Calculated properties

Crystal  Space group  Case  Functional  Remark  Site energy at 0.4 Å from the fault center with 4 Ge neighbors [eV]  Site energy at 3.3 Å from the fault center with 6 Ge neighbors [eV]
Ge  Fd-3m  Li interstitial at an extrinsic (111) SF, +1 charge state, referenced to its preferred site in the bulk  PBEsol on rescaled r2SCAN geometries (VASP)  not checked against measurements  -0.040  -0.101